Compound & System & Method & Remark & Vacuum level at the polarization's positive face minus that at its negative face [eV] \\
\hline
freestanding (111)-oriented ZrO$_{2}$ thin film 10 cation layers thick, cut from the ferroelectric orthorhombic Pca2_1 phase & P ∥ c, OH⁻(ads) on the P+ face and H⁺(ads) on the P− face, 1 of each per 46 Å² cell & PBEsol on r²SCAN+rVV10 geometries & not checked against measurements; sensitive to the arrangement of H & 0.56 \\
freestanding (001)-oriented HfO$_{2}$ thin film 6 cation layers thick, cut from the ferroelectric orthorhombic Pca2_1 phase & P ∥ c, NH$_{2}$⁻(ads) on the P+ face and H⁺(ads) on the P− face, 1 of each per 26 Å² cell & HSE06 on r²SCAN+rVV10 geometries & not checked against measurements; sensitive to the arrangement of H & -1.27 \\
freestanding (011)-oriented Hf$_{0.5}$Zr$_{0.5}$O$_{2}$ thin film 8 cation layers thick, cut from the ferroelectric orthorhombic Pca2_1 phase & polar axis c, Hf and Zr in alternate planes, in-plane lattice relaxed, with areas as cut, with 1 × (OH⁻ added on the positive face and H⁺ added on the negative face) per 37 Å² cell & r²SCAN on r²SCAN+rVV10 geometries & not checked against measurements; sensitive to the arrangement of H & 1.01 \\